When monoclinic VHfO<sub>4</sub> (space group #7) is calculated with DFT-PBEsol, the lattice constant a is 4.893 Å, the lattice constant b is 4.857 Å, the lattice constant c is 5.298 Å, the density is 7.790 g/cm³, the mean distance to the nearest neighbour is 1.895 Å and the β of the conventional cell is 96.52 °.